DFT results

bare Ir(111), surface Ir atom (bonded to 9 Ir, and to Cl and Nb of the adsorbate; 0.1 Å above the adsorbate-free surface's top heavy atom; one of 2 alike) beside intact adsorbed NbCl5, coverage 0.98 per nm² by r2SCAN on r2SCAN+rVV10 geometries -> Bader charge of Ir (ground state) -0.02 e, Bader charge of Ir (with the core hole, counting its charge) -0.16 e